Computed values

Crystal, Symmetry, System, Functional, ΔHf [eV atom⁻¹]
Bi0.5La1.5O2Te, I4/mmm, random alloy, DFT-r2SCAN, -2.7
rhombohedral perovskite LaNiO3, -, -, DFT-r2SCAN, -2.5
monoclinic NiRhBO5, "Cc, No. 9", -, DFT-r2SCAN, -1.3
PbxHg1−xTe (x = 0.933), "Fm-3m, No. 225", random solid solution, r2SCAN+rVV10, -0.5